Computed values

HSE06 gives O interstitial near the amorphous SiO$_2$/amorphous InGaZnO$_4$ interface (depth of 1.6 Å in amorphous SiO$_2$ from interface 2, 2 O neighbor(s) in charge state +2, 2 Si neighbor(s) in charge state -2, E$_F$ = E$_{VBM}$ of a-InGaZnO$_4$, referenced to molecular O$_2$) (remark: one site in one model; its depth differs with its charge; not checked against measurements) a formation energy (charge +2) of 2.44 eV and a formation energy (charge +1) of 1.78 eV. r²SCAN+rVV10 predicts that a C atom (in C3H9Si; bonded to 3 H and Si; one of 3 alike) of the adsorbed product of the step N-H* + SiMe3(NMe2) → N-SiMe3* + HNMe2 on aminated monoclinic HfO$_2$(001) slab with 3.8 NH$_2$ and 3.8 OH per nm², both in bridge sites (adsorbed at a surface density of 0.95 × 10¹⁴ per cm²) (remark: the surface is metastable, as it has a lower form; the product may have lower forms) has a shortest bond length C-H of 1.09 Å, a longest bond length C-H of 1.10 Å, a bond length C-Si of 1.87 Å and a height above the adsorbate-free surface's top heavy atom of 2.4 Å.